Calculated properties

## rhombohedral TlOsO3 in R-3
r²SCAN results
net moment: 0.60 μB/atom

## corundum-type diindium trioxide in R-3c
r2SCAN+rVV10 results
net moment: 0.00 μB/atom

## hexagonal TaMn2 in P63/mmc
r²SCAN results
net moment: 0.00 μB/atom

## orthorhombic Hf3BC2 in Cmcm
r²SCAN results
net moment: 0.00 μB/atom